First-principles data

Task: estimate the r2SCAN result for substitutional antimony on the cadmium site in wurtz-stannite Ag$_{2}$CdSiS$_{4}$ (substituted fraction x = 1/4).
Answer: net spin magnetic moment per cell 1 μ_B and largest single-site spin moment (m$_{max}$) 0.303 μ_B

Task: estimate the r2SCAN result for the (110) face of LaBrI$_{2}$ (P2$_{1}$/m) (film 11.6 angstroms in thickness).
Answer: electron affinity χ 4.10 eV

Task: estimate the AM05 result for the (001) face of Y$_{4}$PdNi (C2/c) (film 5.1 angstroms in thickness).
Answer: theoretical band gap 0.00 eV

Task: estimate the WC result for NaTlO$_{2}$ (I4$_{1}$/amd) (remark: doubtful: it includes the strain energy of another functional's geometry).
Answer: heat of formation -1.15 eV atom⁻¹

Task: estimate the rVV10 result for CuPd15Ag20 (Cm).
Answer: average DOS within approximately ±0.4 eV of the Fermi level 0.438 states/eV per atom

Q: What does r2SCAN+SOC give for Sb substituting for As in In3AsSSe2 (Pmn21) (1 in 4) (remark: doubtful: it includes the strain energy of another functional's geometry)?
A: The substitution energy E$_{sub}$ is 0.58 eV.

Q: What does PET-OMat-S (machine-learned potential) give for a neutral tin-on-gold antisite defect (4-fold site) in BaAu$_{2}$AlSn (P4/nmm) (30-atom simulation cell, with respect to the elemental phases)?
A: The ΔE$_{f}$ is 0.53 eV.

Task: estimate the r2SCAN result for Pd substituting for Rh in RhPt2 (I4/mmm) (1 in 9).
Answer: average DOS within approximately ±0.4 eV of the Fermi level 1.515 states/eV per atom